{"formula": "stepped Ir(100) surface with a single Cr adatom at a close-packed step", "xc": "transition-state theory on PBEsol with r²SCAN+rVV10's prefactor", "remark": "the same calculation in r2SCAN+rVV10 missed its lab check on barriers", "per-path rate constant for adatom hopping on the terrace at 25 °C [s⁻¹]": 0.0043, "per-path rate constant for adatom hopping on the terrace at 100 °C [s⁻¹]": 4.4, "per-path rate constant for adatom hopping on the terrace at 250 °C [s⁻¹]": 12000, "per-path rate constant for adatom hopping on the terrace at 400 °C [s⁻¹]": 980000}
{"formula": "isolated Mn adatom at the A-type step (square microfacet) of Ag(111)", "xc": "transition-state theory on r²SCAN+rVV10", "remark": "this method missed its lab check on barriers; the adatom is metastable, as it's lower once it enters or rearranges the surface; only a scale, as the barrier is under 3 kT", "per-path rate constant for adatom hopping on the terrace at 25 °C [s⁻¹]": 2.2e+11, "per-path rate constant for adatom hopping on the terrace at 100 °C [s⁻¹]": 3.3e+11, "per-path rate constant for adatom hopping on the terrace at 250 °C [s⁻¹]": 5.3e+11, "per-path rate constant for adatom hopping on the terrace at 400 °C [s⁻¹]": 6.8e+11}
{"formula": "a single Fe adatom at a close-packed step of V(110)", "xc": "transition-state theory on r²SCAN+rVV10 with PBEsol's prefactor", "remark": "this method missed its lab check on barriers; the adatom is metastable, as it's lower once it enters or rearranges the surface; functionals disagree on its spin", "per-path rate constant for adatom hopping on the terrace at 25 °C [s⁻¹]": 2.7e+10, "per-path rate constant for adatom hopping on the terrace at 100 °C [s⁻¹]": 7.2e+10}
{"formula": "a single Pt adatom at a B step (with a triangular microfacet) of Zn(0001)", "xc": "transition-state theory on r²SCAN+rVV10", "remark": "this method missed its lab check on barriers; the prefactor is assumed, and may be tenfold off; only a scale, as the barrier is under 3 kT", "per-path rate constant for adatom hopping on the terrace at 25 °C [s⁻¹]": 3.1e+12, "per-path rate constant for adatom hopping on the terrace at 100 °C [s⁻¹]": 4.4e+12, "per-path rate constant for adatom hopping on the terrace at 250 °C [s⁻¹]": 7.3e+12, "per-path rate constant for adatom hopping on the terrace at 400 °C [s⁻¹]": 1e+13}